Task: estimate the ωB97M-V/SMD//B3LYP-D4 result for N(CH3)4⁺-assisted Si–Ge cleavage by aqueous OH⁻ in the SiH(OH)2-GeH3 model of SiGe (associative reaction path, 1 M etchant as a preformed complex, 3 added explicit waters) (remark: this method missed its lab check).
Answer: electronic energy ΔE of the prereaction complex referenced to the free reactants -90.2 kJ/mol, electronic energy of the first transition structure (Si–O formation accompanied by 2 H transfers) measured from the reactants at infinite separation -35.0 kJ/mol, electronic energy of formation of the first intermediate (adduct) from the isolated reactants -77.1 kJ/mol, ΔE_elec of the Si–Ge bond-breaking transition state TS2 vs. separated reactants -76.7 kJ/mol, E_elec rel. to isolated reactants (2nd intermediate, bond broken, new group on centre) -121.7 kJ/mol and electronic energy of TS3 (H transfer) relative to the separated reactants -85.0 kJ/mol

Task: estimate the ωB97M-V/SMD//B3LYP-D4 result for the aqueous cleavage of the Si-H bond of Si-H at a corner of a ten-atom cage cut from silicon and capped with H, as on a (111) face (a cluster model of silicon) by NH2O⁻ (3 added explicit waters, c(etchant) = 1 mol/L, along the associative path) (remark: this method missed its lab check).
Answer: electronic energy ΔE of the prereaction complex referenced to the free reactants -31.2 kJ/mol, electronic energy of the first transition state (Si-O bond formation) relative to the separated reactants -29.5 kJ/mol, electronic energy of formation of the first intermediate (adduct) from the isolated reactants -57.5 kJ/mol, ΔE_elec of the Si–H bond-breaking transition state TS2 vs. separated reactants 50.3 kJ/mol, E_elec rel. to isolated reactants (2nd intermediate, bond broken, new group on centre) 22.1 kJ/mol and electronic energy of TS3 (H transfer) relative to the separated reactants 40.8 kJ/mol

Task: estimate the ωB97M-V/SMD//B3LYP-D4 result for the aqueous oxidation of the Si-Si bond of Si(OH)3-SiH2BH3⁻ (a cluster model of boron-doped silicon) by H2O2 (concerted oxidation with 3 additional explicit waters, etchant concentration 1 mol L⁻¹) (remark: this method missed its lab check).
Answer: electronic energy ΔE of the prereaction complex referenced to the free reactants -49.9 kJ/mol, electronic energy of the transition state relative to the separated reactants (2 Si-O bonds form, Si-Si breaks, O-O breaks and 3 H transfers) 52.2 kJ/mol and electronic energy of the product complex relative to the isolated reactants -602.8 kJ/mol